First-principles data

Compound & Space group & Functional & Result \\
\hline
Au$_{3}$Al & Pmmn & r2SCAN & unscreened plasma energy of the conduction electrons 7.62 eV; lowest bare plasma energy over all polarisations 6.58 eV; energy of the lowest-lying plasmon 13.92 eV; plasmonic quality factor −ε$_{1}$/ε$_{2}$ at 633 nm 1.5; solar absorptance α$_{s}$ (opaque) 26 %; visible light transmittance of a 10 nm film 38 % \\
BiIn4SnS8 & R3m & r2SCAN+rVV10 & N(E$_{F}$) with SOC 0.17 per eV per atom \\
Cr$_{2}$TiTe$_{6}$ & C2/m & r2SCAN+rVV10 & magnetization 0.25 T; spin polarization at the Fermi level 20 % \\
Cs2Sc2USe6 & C2/m & r2SCAN+rVV10 & n(Se 4p) per atom summed over filled states 4.7; mean energy of the filled selenium 4p states measured from the valence band edge -2.45 eV \\
La3Rh2Ag2Si4 & Immm & r2SCAN & electric field gradient V$_{zz}$ at Rh -4.87 ×10²¹ V/m²; asymmetry parameter η of the Rh EFG tensor 0.12; electric field gradient V$_{zz}$ at Ag 16.2 ×10²¹ V/m²; asymmetry parameter η of the Ag EFG tensor 0.14 \\
Ga$_{4}$SiO$_{8}$ & C2/m & r2SCAN & electric field gradient V$_{zz}$ at Si -5.18 ×10²¹ V/m²; asymmetry parameter η of the Si EFG tensor 0.35 \\
BaSi & Pnma & r2SCAN & electric field gradient V$_{zz}$ at Ba -8.69 ×10²¹ V/m²; asymmetry parameter η of the Ba EFG tensor 0.80; magnitude of the Ba quadrupole coupling constant 49.6 MHz; highest NQR transition frequency for Ba 27.3 MHz; electric field gradient V$_{zz}$ at Si -3.10 ×10²¹ V/m²; asymmetry parameter η of the Si EFG tensor 0.98 \\
UCr$_2$Cs$_2$Se$_6$ & C2/m, monoclinic & r2SCAN+rVV10 & b-axis electron effective mass 0.88 m_0; electron mass parallel to the a-axis 1.1 m_0 \\